DFT results

| compound | space group | method | result |
|---|---|---|---|
| AlAsIn₂P₂ | No. 119 | DFT (PBEsol) | directionally averaged hole effective mass (harmonic mean) 0.156 m0; G_VRH 33.28 GPa; aggregate Young's modulus Y (VRH) 86.05 GPa; elastic stiffness constant C11 122.5 GPa; elastic stiffness constant C12 32.71 GPa |
| CdSe₂Zn | No. 115 | DFT (PBEsol) | directionally averaged hole effective mass (harmonic mean) 0.166 m0 |